crystal  space group  system  functional  remark  result  experiment
MgCdAlSi2N5  P2_1  -  DFT-HSE06  -  volume 11.1 Å^3/atom  -
CsPb26Se26Br(100) slab  Fm-3m  -  DFT-r2SCAN  -  surface energy per unit area 0.18 J/m²  -
AgBe2InTe4  I-4  H interstitial  r2SCAN+rVV10, against HSE06's band edges  -  EC − ED 0.80 eV; acceptor charge transition level referenced to the VBM 0.83 eV; energy separation between the deepest defect level and the nearest band edge 0.80 eV; ΔE_form(H_i, q = +1) at the VBM 1.14 eV  -
AgIrS2  P2_1/m  -  r2SCANh  -  magnetic moment per atom 0.00 μ_B/atom  -
BaHfP2  R-3m  -  DFT-r2SCAN  -  bulk elastic modulus 77 GPa  -
SrAu2O4  I41/a  -  HSEsol  -  computed energy gap 3.38 eV  -
Cr3Ir2Au2  I4/mmm  -  DFT-PBEsol  -  bulk elastic modulus 212 GPa  -
LaAgAlTaO6  P4/nmm  -  DFT-r2SCAN  -  theoretical density 7.90 g/cc; E_compound − E_competing phases 47 meV per atom; crystal binding energy relative to isolated atoms 6.48 eV/atom  -
CuMg23Cd7GaO32  P1  -  the Bethe-Salpeter equation (on r2SCAN's bands)  -  BSE binding energy of the lowest singlet exciton 0.483 eV; singlet–triplet energy gap ΔEST 56.3 meV  -
AlAsO4  P3_121  -  DFT-r2SCAN  -  E_f -2.17 eV/atom  formation enthalpy -1431.1 kJ/mol (298.15 K)
Tl2GeO3  Cmc2_1  H interstitial  the study of a defect in DD-RSH-CAM (with r2SCAN+rVV10's lattice and size correction)  -  EC − ED of interstitial hydrogen (DD-RSH-CAM) 0.33 eV; defect acceptor level above the VBM (DD-RSH-CAM) 3.66 eV; deepest defect level from the nearest band edge (DD-RSH-CAM) 0.33 eV; E_f(H_i⁺) at the VBM (DD-RSH-CAM, relative to H2 gas) -2.12 eV  -
TmHfN2  Fd-3m  -  DFT-r2SCAN  4f moments left out  magnetic moment per atom 0.00 μ_B/atom  -